At the RPBE//r2SCAN+rVV10 level, the reaction O-H* + AlMe2Cl → O-AlMe2* + HCl (first ligand exchange) on hydroxylated α-Al₂O₃(0001), with 15.3 bridging OH per nm² (1.37 nm² supercell) (remark: r2SCAN+rVV10 missed its lab check on barriers; a lower path may exist; the saddle may be that of another motion) shows an activation energy from the adsorbed state of 1.32 eV, a transition-state energy relative to the separated reactants of 0.66 eV, a reverse energy barrier from the product state before desorption of 0.26 eV and an overall Ea (max. rise from any state to a later state, incl. desorption) of 1.32 eV.

According to rev-vdW-DF2//r2SCAN+rVV10, the reaction O-H* + Sn(iPr)(NMe2)3 → O-Sn(iPr)(NMe2)2* + HNMe2 (first ligand exchange) on rutile SnO₂(110), hydroxylated with 4.7 terminal OH/nm² and 4.7 bridging OH/nm² (1.29 nm² surface cell) (remark: r2SCAN+rVV10 missed its lab check on barriers; a barrierless path may exist; a lower path may exist; sensitive to the slab's thickness) has an activation energy from the adsorbed state of 0.04 eV and a transition-state energy relative to the separated reactants of -1.02 eV.

At the rev-vdW-DF2//r2SCAN+rVV10 level, the etch step (*O)2SiCl2 + Cl2(g) → (*O)SiCl3 + *OCl (Cl2 breaking the Si-O back bond; once the site has reacted with 1 HCl) on α-cristobalite SiO2(101) with 4.9 Cl per nm² (1.63 nm² cell) (remark: r2SCAN+rVV10 missed its lab check on barriers; a lower path may exist) shows an activation energy from the adsorbed state of 2.42 eV, a transition-state energy relative to the separated reactants of 2.15 eV, a reverse activation energy of 0.96 eV and an effective activation energy Ea,eff (greatest rise from any state to any later state) of 2.42 eV.

At the r2SCAN+rVV10 level, the reaction Si(SiH3)4(g) + H* → Si(SiH3)3* + SiH4(g) (exchange with a surface group; the two bonds swap partners) at a surface Si atom on H-covered Si(001)-2×1 (2.36 nm² cell) (remark: not checked against measurements) shows an activation energy from the adsorbed state of 2.65 eV, a transition-state energy relative to the separated reactants of 2.12 eV, a reverse energy barrier from the product state before desorption of 2.68 eV and an overall Ea (max. rise from any state to a later state, incl. desorption) of 2.65 eV.

According to RPBE//r2SCAN+rVV10, the etch step (*Ge)GeBr3 → *GeBr + GeBr2(g) (GeBr2 leaving; once the site has reacted with 2 HBr) on Ge(100)-(2×1), with one H on each dimer atom (1.28 nm² cell) (remark: r2SCAN+rVV10 missed its lab check on barriers; the saddle covers only part of the step) has an Ea of 0.56 eV and an overall Ea (max. rise from any state to a later one, incl. desorption) of 0.56 eV.

At the RPBE//r2SCAN+rVV10 level, the reaction O-H* + WF6 → O-WF5* + HF (first ligand exchange) on hydroxylated monoclinic ZrO2(001), with 7.5 bridging OH per nm² (1.07 nm² cell) (remark: r2SCAN+rVV10 missed its lab check on barriers) shows an activation energy from the adsorbed state of 1.04 eV, a transition-state energy relative to the separated reactants of 1.32 eV, a reverse energy barrier from the product state before desorption of 1.45 eV and an overall Ea (max. rise from any state to a later state, incl. desorption) of 1.32 eV.

At the RPBE//r2SCAN+rVV10 level, the reaction H* + H* → H2(g) (recombinative desorption) at two top atoms that face each other across a trough (Ge-H and Sn-H) on H-passivated Ge(110) (1.36 nm² surface cell) (remark: r2SCAN+rVV10 missed its lab check on barriers) shows an Ea of 0.97 eV, an energy barrier of the reverse surface reaction, from adsorbed products of 0.20 eV and an effective energy barrier including the desorption step (largest climb from any state to any later state) of 0.97 eV.

At the ωB97M-V//r2SCAN+rVV10 level, the ligand transfer O* + Hacac → O-H* + acac*, which hands acac to a top Sc atom (originally bonded to 5 O) on clean bixbyite Sc₂O₃(111) (1.67 nm² surface cell) (remark: not checked against measurements; a lower path may exist) shows an activation energy from the adsorbed state of 0.20 eV, a transition-state energy relative to the separated reactants of -1.49 eV, a reverse activation energy of 0.92 eV and a max_(i<j) (Ej − Ei) along the reaction path of 0.20 eV.